At the SevenNet-l3i5 (machine-learned potential) level, a neutral Zn vacancy defect (v_Zn) (site 1 of 5) in ZnS [Cm] (30-atom supercell, S-rich conditions) shows a defect formation enthalpy ΔHf of 2.3 eV. According to PBEsol+D3, Cd substituting for Ga in a sheet of InGaTe2 (1 in 9) (remark: doubtful: it includes the strain energy of another functional's geometry) has an energy of substitution of 0.9 eV. According to GGA-PBE, Li3Cd [Pm-3m] has a DOS near EF (about ±0.4 eV) of 0.390 states/eV per atom, a G_Hill of 10.36 GPa, a Young's modulus (Voigt–Reuss–Hill average) of 26.87 GPa and a Poisson's ratio (Voigt–Reuss–Hill average) of 0.296. At the DFT-LDA level, Mn3IrN [R-3m] (remark: not the ground state) shows a DOS near EF (about ±0.4 eV) of 1.521 states/eV per atom, a spin polarisation near the Fermi level of 23.94 % and a largest atomic spin magnetic moment of 1.978 μB. In the lab, GaAs (cubic, F-43m) shows an electron affinity of 4.07 eV. According to r2SCAN+D4, WZ GaAs(11-20) (slab thickness = 10.2 Å) has an electron affinity (EA) of 3.8 eV. According to GGA-PBEsol, a neutral Si-on-Ir antisite in Ti3IrSi4 [Pm] (32-atom cell) has a DOS near EF (about ±0.4 eV) of 0.559 states/eV per atom. At the PET-OMAD-S+D3(BJ) (machine-learned potential) level, Sc2AlN3 [P-3m1] shows a maximum phonon frequency at Γ (simulation cell) of 711.8 1/cm. According to GGA-PBE, B2 LiPd has a computed bandgap of 0.0 eV. At the GGA-PBEsol level, CaMgC2N4(010) [C2/m] (slab thickness = 8.6 Å) shows a surface energy γ of 0.6 J/m^2. At the DFT-LDA level, an Au atom occupying a Li lattice site (Au_Li) in LiAl [I41/amd] (-0.75% biaxial strain in the (001) plane, 1/16 doping) shows a DOS near EF (about ±0.4 eV) of 0.185 states/eV per atom. According to PET-OMat-S (machine-learned potential), a neutral Th antisite on the Ru site (Th_Ru) in ThRu2 [I41/amd] ((001) biaxial strain ε = +1%, 24-atom cell, Th-rich limit) has a defect formation enthalpy ΔHf of 0.4 eV. At the GGA-PBEsol level, FeSb2(010) [Pnnm] (slab thickness = 12.9 Å) (remark: doubtful) shows a WF of 4.7 eV.